Compound  Space group  System  Method  Calculated band-gap energy [eV]
Ag3 Au1 Ga1 In3  Amm2  (010) in-plane biaxial strain of -3%  DFT-PBE  0.00
Pt2 Sb3  P6_3/mmc  -  DFT (LDA)  0.00
Al1 Ga1 In1 N3  P3m1  -  HSE06@PBE  1.80
Hf1 O8 Ti2 V1  Pmm2  -  DFT (r2SCAN)  0.00
Se11 Te1  C2  -  HSE06@PBE  0.86
Al2 Ga3 In1 N6  Cm  -  optB88-vdW  1.68
TaSeTe  P3m1  -  DFT (LDA)  0.00
Cd3 Mg1 Te4  P3m1  -  DFT-PBE  0.93
Al2 B2 N3 P1  Pmm2  at a pressure of 0.5 GPa  HSE06@PBE  2.23
Sr3ZnHF7  Amm2  -  HSE06@PBE  4.18
Mo1 W2  P-3m1  biaxially strained by +1.5% in the (0001) plane, cell otherwise fixed  SCAN  0.00
O8 Ti3 Zr1  Cm  +3% [100] uniaxial strain  DFT-PBEsol  2.37
Al1 In2 N4 Sc1  Cm  -  RPBE  1.18
LiPbAlAs2  Pmmm  -  DFT-PBE  0.00
TaW2Mo  F-43m  -  RPBE  0.00
N2 Nb1 Ta1  P-6m2  at a pressure of 3 GPa  DFT-PBEsol  0.00